When Ba2CuMgO2SeF (P4/nmm) is calculated with HSE06+D3, the atomic volume is 17 A^3/atom. We ran DFT (r2SCAN) on a neutral oxygen vacancy in trigonal CeSc$_2$In$_9$B$_{12}$O$_{36}$ (P312, #149) (O-rich growth conditions) and found that its ΔE$_f$ is 5.9 eV. When half-Heusler RuZrTe is calculated with DFT (r2SCAN), the ΔE$_f$ is -0.8 eV/atom. When triclinic C$_{12}$As$_4$N$_{12}$BrF$_{31}$ (P1, #1) is calculated with HSE06+D3, the calculated band gap E$_g$ is 4.9 eV. We ran DFT (r2SCAN) on a (010) slab of orthorhombic TlPd$_3$Fe (Cmmm, #65) and found that its workfunction is 4.2 eV. We ran DFT (r2SCAN) on hexagonal BiSrBaLiSe (P6$_3$mc, #186) and found that its bulk modulus K is 35 GPa. When tetragonal Sn$_9$CuIrK$_4$ (P4/nmm, #129) is calculated with r2SCAN+rVV10, the atomic volume is 35 A^3/atom. We ran G₀W₀@r2SCAN on Na3ScV2O8 (Pnnm) and found that its minimum direct G0W0 band gap (r2SCAN starting point) is 5.85 eV and its E$_g$,dir − E$_g$ (G0W0 on r2SCAN) is 0.00 eV.